Formula  System  Method  Remark  Result
TS2, aqueous hydrolysis of Si-N by water in the cluster Si(NH₂)₃-NH₂ (silicon nitride model)  no further explicit waters, etchant at 1 mol/L, associative path; at this point: Si-N breaks  ωB97M-V/SMD//B3LYP-D4  -  Si-N Wiberg bond order (bond to the leaving group) 0.13; intrinsic atomic orbital charge on the central Si 1.77 e; intrinsic atomic orbital charge on the leaving N -0.83 e
fifth transition state in the aqueous cleavage of the Si-N bond of Si(CH3)(NH2)2-NHSiH3 (a cluster model of SiCN) by H2F3⁻  3 further explicit waters, etchant at 1 mol/L, associative path; at this point: H transfer  ωB97M-V/SMD//B3LYP-D4  -  Si-N Wiberg bond order (bond to the leaving group) 0.40; intrinsic atomic orbital charge on the central Si 1.73 e; intrinsic atomic orbital charge on the leaving N -0.95 e
fifth intermediate in the aqueous cleavage of the Si-N bond of Si(OH)2-NH in the ring Si(OH)2NH(SiH2NH) (a cluster model of silicon nitride) by water (helped by H3PO4)  3 further explicit waters, etchant at 1 mol/L, associative path; at this point: adduct  ωB97M-V/SMD//B3LYP-D4  -  Si-N Wiberg bond order (bond to the leaving group) 0.39; intrinsic atomic orbital charge on the central Si 1.79 e; intrinsic atomic orbital charge on the leaving N -0.95 e
first transition state in the aqueous cleavage of the Si-N bond of Si(SiH3)3-NHSiH3 (a cluster model of silicon-rich nitride) by HF with H3O⁺  3 further explicit waters, etchant at 1 mol/L, its parts already together, associative path; at this point: Si-F forms and 2 H transfers  ωB97M-V/SMD//B3LYP-D4  -  Si-N Wiberg bond order (bond to the leaving group) 0.57; intrinsic atomic orbital charge on the central Si 0.33 e; intrinsic atomic orbital charge on the leaving N -0.93 e; Si-F Wiberg bond order (forming bond) 0.12
first transition structure for solution-phase hydrolysis by water of the Si–N linkage of SiF₃–NHSi(NH₂)₃, a silicon nitride cluster model  3 further explicit waters, in pure water, associative path; at this point: Si-O forms  ωB97M-V/SMD//B3LYP-D4  the vibrations don't confirm a saddle  Si-N Wiberg bond order (bond to the leaving group) 0.87; intrinsic atomic orbital charge on the central Si 2.07 e; intrinsic atomic orbital charge on the leaving N -1.23 e
first activated complex formed when an aqueous HF₂⁻ ion breaks the silicon–nitrogen bond of the SiCN model compound Si(OH)₃-N(CH₃)SiH₃  3 further explicit waters, etchant at 1 mol/L, associative path; at this point: Si-F forms  ωB97M-V/SMD//B3LYP-D4  -  Si-N Wiberg bond order (bond to the leaving group) 0.49; intrinsic atomic orbital charge on the central Si 1.87 e; intrinsic atomic orbital charge on the leaving N -0.81 e; Si-F Wiberg bond order (forming bond) 0.17
second intermediate of Si–N bond scission in SiF₃–NHSi(NH₂)₃ (silicon nitride cluster model) by F⁻ in aqueous solution  3 further explicit waters, etchant at 1 mol/L, associative path; at this point: adduct  ωB97M-V/SMD//B3LYP-D4  -  Si-N Wiberg bond order (bond to the leaving group) 0.62; intrinsic atomic orbital charge on the central Si 1.94 e; intrinsic atomic orbital charge on the leaving N -1.18 e; Si-O Wiberg bond order (new bond) 0.34
third transition state in the aqueous cleavage of the Si-N bond of Si(NH2)F2-NHSiH3 (a cluster model of silicon nitride) by two HF  3 further explicit waters, etchant at 1 mol/L, its parts already together, associative path; at this point: 2 H transfers  ωB97M-V/SMD//B3LYP-D4  -  Si-N Wiberg bond order (bond to the leaving group) 0.61; intrinsic atomic orbital charge on the central Si 1.92 e; intrinsic atomic orbital charge on the leaving N -1.13 e
third transition structure along the aqueous pathway for H₃PO₄-facilitated Si–N scission by water in silicon nitride modeled as a Si(NH₂)₃-NH₂ cluster  3 further explicit waters, etchant at 1 mol/L, associative path; at this point: H transfer  ωB97M-V/SMD//B3LYP-D4  -  Si-N Wiberg bond order (bond to the leaving group) 0.63; intrinsic atomic orbital charge on the central Si 1.75 e; intrinsic atomic orbital charge on the leaving N -0.91 e
the first intermediate in the aqueous cleavage of the Si-N bond of SiF3-NHSi(NH2)3 (a cluster model of silicon nitride) by HF with H3O⁺  3 further explicit waters, etchant at 1 mol/L, its parts already together, associative path; at this point: adduct  ωB97M-V/SMD//B3LYP-D4  -  Si-N Wiberg bond order (bond to the leaving group) 0.72; intrinsic atomic orbital charge on the central Si 2.02 e; intrinsic atomic orbital charge on the leaving N -1.19 e
the fifth transition state in the aqueous cleavage of the Si-N bond of SiF3-NHSiH3 (a cluster model of silicon nitride) by HF2⁻  6 further explicit waters, etchant at 1 mol/L, associative path; at this point: Si-N breaks and H transfer  ωB97M-V/SMD//B3LYP-D4  -  Si-N Wiberg bond order (bond to the leaving group) 0.07; intrinsic atomic orbital charge on the central Si 2.02 e; intrinsic atomic orbital charge on the leaving N -1.00 e
second intermediate in the aqueous cleavage of the Si-N bond of Si(OSiH3)(NH2)2-NHSiH3 (a cluster model of silicon oxynitride) by HF with HCl  3 further explicit waters, etchant at 1 mol/L, its parts already together, associative path; at this point: adduct  ωB97M-V/SMD//B3LYP-D4  -  Si-N Wiberg bond order (bond to the leaving group) 0.67; intrinsic atomic orbital charge on the central Si 1.79 e; intrinsic atomic orbital charge on the leaving N -1.20 e; Si-F Wiberg bond order (new bond) 0.50
fourth intermediate in the aqueous cleavage of the Si-N bond of Si(NH2)2F-N(SiH3)2 (a cluster model of silicon nitride) by H2PO4⁻  3 further explicit waters, etchant at 1 mol/L, associative path; at this point: adduct  ωB97M-V/SMD//B3LYP-D4  -  Si-N Wiberg bond order (bond to the leaving group) 0.44; intrinsic atomic orbital charge on the central Si 1.79 e; intrinsic atomic orbital charge on the leaving N -1.09 e
third intermediate in the aqueous cleavage of the Si-N bond of Si(NH2)F2-N(SiH3)2 (a cluster model of silicon nitride) by two HF  3 further explicit waters, etchant at 1 mol/L, its parts already together, associative path; at this point: adduct  ωB97M-V/SMD//B3LYP-D4  -  Si-N Wiberg bond order (bond to the leaving group) 0.47; intrinsic atomic orbital charge on the central Si 1.94 e; intrinsic atomic orbital charge on the leaving N -1.08 e
third intermediate in the aqueous cleavage of the Si-N bond of Si(NH2)3-N(SiH3)2 (a cluster model of silicon nitride) by water (helped by acetic acid)  3 further explicit waters, etchant at 1 mol/L, associative path; at this point: adduct  ωB97M-V/SMD//B3LYP-D4  -  Si-N Wiberg bond order (bond to the leaving group) 0.39; intrinsic atomic orbital charge on the central Si 1.72 e; intrinsic atomic orbital charge on the leaving N -1.12 e; Si-O Wiberg bond order (new bond) 0.69
the second transition state in the aqueous cleavage of the Si-N bond of Si(NH2)3-N(SiH3)2 (a cluster model of silicon nitride) by H2O2 (keeping its O-O bond)  3 further explicit waters, etchant at 1 mol/L, associative path; at this point: H transfer  ωB97M-V/SMD//B3LYP-D4  -  Si-N Wiberg bond order (bond to the leaving group) 0.65; intrinsic atomic orbital charge on the central Si 1.70 e; intrinsic atomic orbital charge on the leaving N -1.34 e
TS2 of aqueous HF₂⁻/NH₄⁺ etching of the Si-N bond in Si(NH₂)(OH)₂-N(SiH₃)₂, a silicon nitride cluster  3 further explicit waters, etchant at 1 mol/L, its parts already together, associative path; at this point: Si-F forms  ωB97M-V/SMD//B3LYP-D4  -  Si-N Wiberg bond order (bond to the leaving group) 0.63; intrinsic atomic orbital charge on the central Si 1.83 e; intrinsic atomic orbital charge on the leaving N -1.34 e; Si-F Wiberg bond order (forming bond) 0.14
first transition state in the aqueous cleavage of the Si-N bond of Si(NH₂)(OH)₂-NH₂ (a cluster model of silicon nitride) by OH⁻ with N(CH₃)₄⁺  3 further explicit waters, etchant at 1 mol/L, its parts already together, associative path; at this point: Si-O forms and H transfer  ωB97M-V/SMD//B3LYP-D4  -  Si-N Wiberg bond order (bond to the leaving group) 0.80; intrinsic atomic orbital charge on the central Si 1.82 e; intrinsic atomic orbital charge on the leaving N -1.05 e; Si-O Wiberg bond order (forming bond) 0.15
intermediate in the aqueous cleavage of the Si-N bond of Si(SiH3)3-NHSiH3 (a cluster model of silicon-rich nitride) by HF2⁻  3 further explicit waters, etchant at 1 mol/L, associative path; at this point: adduct  ωB97M-V/SMD//B3LYP-D4  -  Si-N Wiberg bond order (bond to the leaving group) 0.32; intrinsic atomic orbital charge on the central Si 0.51 e; intrinsic atomic orbital charge on the leaving N -0.98 e; Si-F Wiberg bond order (new bond) 0.42
first transition state for Si-N bond cleavage in the silicon nitride cluster model Si(OH)₃-NHSiH₃ by HF in water  6 further explicit waters, etchant at 1 mol/L, associative path; at this point: Si-F forms  ωB97M-V/SMD//B3LYP-D4  -  Si-N Wiberg bond order (bond to the leaving group) 0.52; intrinsic atomic orbital charge on the central Si 1.87 e; intrinsic atomic orbital charge on the leaving N -0.95 e; Si-F Wiberg bond order (forming bond) 0.17
second transition state in the aqueous cleavage of the Si-N bond of Si(OH)3-N(SiH3)2 (a cluster model of silicon nitride) by acetic acid  3 further explicit waters, etchant at 1 mol/L, associative path; at this point: Si-N breaks  ωB97M-V/SMD//B3LYP-D4  -  Si-N Wiberg bond order (bond to the leaving group) 0.19; intrinsic atomic orbital charge on the central Si 1.89 e; intrinsic atomic orbital charge on the leaving N -1.14 e
the first transition state in the aqueous cleavage of the Si-N bond of Si(NHSiH3)(NH2)2-NHSiH3 (a cluster model of silicon nitride) by HO2⁻ (keeping its O-O bond)  3 further explicit waters, etchant at 1 mol/L, associative path; at this point: Si-O forms  ωB97M-V/SMD//B3LYP-D4  -  Si-N Wiberg bond order (bond to the leaving group) 0.77; intrinsic atomic orbital charge on the central Si 1.71 e; intrinsic atomic orbital charge on the leaving N -1.17 e; Si-O Wiberg bond order (forming bond) 0.17
SiF₃-NHSiF₃ cluster (model of silicon nitride) at the second transition state of aqueous Si-N cleavage by HF with H₃O⁺  3 further explicit waters, etchant at 1 mol/L, its parts already together, associative path; at this point: H transfer  ωB97M-V/SMD//B3LYP-D4  -  Si-N Wiberg bond order (bond to the leaving group) 0.57; intrinsic atomic orbital charge on the central Si 2.06 e; intrinsic atomic orbital charge on the leaving N -1.09 e
first intermediate in the aqueous cleavage of the Si-N bond of Si(OH)-NH at a corner of the cage Si4(NH)6, whose other corners bear H (a cluster model of silicon nitride) by H3PO4  3 further explicit waters, etchant at 1 mol/L, associative path; at this point: adduct  ωB97M-V/SMD//B3LYP-D4  -  Si-N Wiberg bond order (bond to the leaving group) 0.33; intrinsic atomic orbital charge on the central Si 1.76 e; intrinsic atomic orbital charge on the leaving N -0.96 e
fourth intermediate in the aqueous cleavage of the Si-N bond of SiF3-NHSiH3 (a cluster model of silicon nitride) by acid hydrolysis with H3O⁺  2 further explicit waters, etchant at 1 mol/L, associative path; at this point: adduct  ωB97M-V/SMD//B3LYP-D4  -  Si-N Wiberg bond order (bond to the leaving group) 0.46; intrinsic atomic orbital charge on the central Si 2.02 e; intrinsic atomic orbital charge on the leaving N -0.95 e; Si-O Wiberg bond order (new bond) 0.68